* AlB4P4Sb [Imm2]: WC calculated band gap 0.00 eV
* BaSrSeSO8 [P3m1], (10-10)-plane biaxial strain: -1%: DFT (r2SCAN) volume 17.7 Å³/atom
* Ru2Al3 intermetallic [I4/mmm]: r²SCAN-L energy of formation -0.72 eV/atom
* HfTiNbAu intermetallic [P4mm]: SevenNet-l3i5 (machine-learned potential) (remark: doubtful: it relaxed to a cell whose proportions differ from the given one's by over 8%) bulk modulus 140 GPa
* ScHfNi [P4/nmm]: DFT (PBEsol) elastic constant C33 172.1 GPa, elastic constant C44 27.83 GPa, Drude plasma energy (mean over directions) 3.252 eV, Drude plasma energy (in the basal plane) 3.353 eV, Drude plasma energy (along c) 3.043 eV, resistivity times mean free path, ρλ (mean over directions) 13.72 10⁻¹⁶ Ω m²
* HfMoS3Te [P3m1], ε_biax = +1.6% in the (0001) plane, all other strains zero: hybrid DFT (HSE06) density of states within about 0.2 eV of the Fermi level 0.238 states/eV per atom
* Al7P4Sb3 [R3]: hybrid DFT (HSE06) calculated band gap 1.89 eV
* CsRbK2OI2 [I4mm]: rSCAN volume 39.0 Å³/atom
* MgZrSe2 [P63/mmc]: DFT (r2SCAN) mean electron mass 0.59 m_e
* ruthenium silicide (RuSi) [Pnma]: DFT (r2SCAN) lowest optical phonon at the zone centre (negative if imaginary) 131.9 cm⁻¹
* CaNi3Al2 [P6/mmm]: DFT (PBEsol) bulk modulus 115 GPa
* TiTaAl6 intermetallic [P4/mmm]: DFT (r2SCAN) lattice constant a 3.826 Å, lattice constant c 8.553 Å, density 5.183 g/cm³, mean distance to the nearest neighbour 2.705 Å